compound, symmetry, case, method, remark, result, experiment
La2PtAu, #38, "substitutional Sr impurity at the La site (next to 3 Au and 4 Pt), 12.5% Sr", DFT-PBEsol, -, unit cell dimension a 4.674 Å; unit cell dimension b 3.984 Å; lattice constant c 10.98 Å; average of the 7 shortest interatomic distances from the doping site 3.202 Å; lattice volume change on a per-atom basis 0.634 %, -
CrH2, #225, -, DFT-PBE, not the ground state, unit cell dimension a 4.111 Å, -
KAuF4, #140, "substitutional Cl impurity at the F site, 1 in 16", DFT-PBE, -, unit cell dimension a 6.341 Å; lattice constant c 11.58 Å; avg. dopant–NN distance 2.251 Å; lattice volume change on a per-atom basis 4.633 %, -
HfZr2TiO8, #35, -, DFT-PBEsol, -, unit cell dimension a 6.750 Å; unit cell dimension b 6.756 Å; lattice constant c 6.326 Å, -
SnSi2, #12, -, DFT-PBE, -, unit cell dimension a 13.63 Å; unit cell dimension b 4.134 Å; lattice constant c 5.878 Å, -
GeSiO4, #20, "substitutional Fe impurity at the Si site, 1 in 4", DFT-PBEsol, -, unit cell dimension a 6.873 Å; unit cell dimension b 7.284 Å; lattice constant c 7.127 Å; average of the 4 shortest interatomic distances from the doping site 1.768 Å; lattice volume change on a per-atom basis 1.579 %, -
Pb2SnSe2Te, I4/mmm, -, DFT (LDA), -, unit cell dimension a 4.305 Å; lattice constant c 18.27 Å; density 8.028 g/cm³; average nearest-neighbor distance 2.996 Å; minimum distance between any two atoms 2.960 Å, -
Ge2Sb2Te5, #8, -, DFT-PBE, -, unit cell dimension a 13.68 Å; unit cell dimension b 6.121 Å; lattice constant c 9.653 Å, -
HfSiC2, #156, "substitutional Al impurity at the Si site (site 2 of 2), 1 in 8", DFT-PBE, -, unit cell dimension a 3.336 Å; lattice constant c 11.13 Å; average of the 4 shortest interatomic distances from the doping site 2.086 Å; lattice volume change on a per-atom basis 1.148 %, -
Ti2Ga, #194, -, DFT-r2SCAN, -, unit cell dimension a 4.503 Å; lattice constant c 5.453 Å, "a = 4.51, c = 5.5 Å (B8_2)"
CuMnSe2, R-3m, -, DFT-PBE, -, unit cell dimension a 3.713 Å; lattice constant c 18.19 Å; density 6.340 g/cm³; average nearest-neighbor distance 2.625 Å; minimum distance between any two atoms 2.624 Å, -
SnSiO4, #113, -, DFT-PBEsol, -, unit cell dimension a 4.473 Å; lattice constant c 5.931 Å; density 5.901 g/cm³; average nearest-neighbor distance 1.833 Å; minimum distance between any two atoms 1.794 Å, -